Computed values

Fe2 Ni2 Pt3 Rh1 (No. 65) / SevenNet-0 (machine-learned potential) / E_f: -0.14 eV/atom
B2 Mg1 Si2 (No. 58) / DFT-PBE / E_f: 0.19 eV/atom
HfPdSi (Pnma) / SevenNet-l3i5 (machine-learned potential) / E_f: -0.96 eV/atom
C1 N3 Zr6 (No. 146) / PET-MAD-S 1.6 (machine-learned potential) / E_f: -1.47 eV/atom
HfPtP2Cl2 (P2/m) / LAK (remark: doubtful: it includes the strain energy of another functional's geometry) / E_f: -0.61 eV/atom
C3 Ge1 Si4 (No. 115) / DFT (LDA) / E_f: 0.08 eV/atom
hexagonal WSi2 (P6222) / PET-OMat-S (machine-learned potential) / E_f: -0.26 eV/atom [experiment: WSi2 (I4/mmm): formation enthalpy = -93.5 kJ/mol (298 K)]
As1 Br1 Cd2 (No. 156) / DFT-PBE / E_f: -0.41 eV/atom
C2 Cr4 Ga1 In1 (No. 187) / DFT-r2SCAN (remark: doubtful: it includes the strain energy of another functional's geometry) / E_f: 0.08 eV/atom
Co1 Si4 Ti3 (No. 6) / DFT-PBEsol / E_f: -0.65 eV/atom
Ag1 Fe1 Sb1 Sn1 (No. 31) / DFT-r2SCAN (remark: doubtful: it includes the strain energy of another functional's geometry) / E_f: 0.29 eV/atom
Fe3 Mn1 (No. 187) / DFT-PBEsol (remark: doubtful: it includes the strain energy of another functional's geometry) / E_f: -0.02 eV/atom
Al2 Ga1 O6 Y1 (No. 146) / DFT-PBE (remark: doubtful: it includes the strain energy of another functional's geometry) / E_f: -2.77 eV/atom
Nb4 W3 (No. 166) / PET-OMat-S (machine-learned potential) / E_f: 0.33 eV/atom
As5 In6 P1 (No. 156) / r²SCAN+D3(BJ)-ATM / E_f: -0.37 eV/atom
Ge1 Ni1 (No. 194) / DFT (LDA) / E_f: -0.36 eV/atom